Calculated properties

Calculations on ordered BaHf₀.₅Zr₀.₅O₃ [No. 123] (-1.6% isotropic strain within the (110) plane) with HSE06@PBE yield a computed lowest direct band-gap energy E_dir of 5.289 eV.
With GGA-PBE, we obtain for WLi₆O₆ [No. 148] (remark: without LO-TO splitting) a highest optical phonon frequency at Γ of 776 cm-1.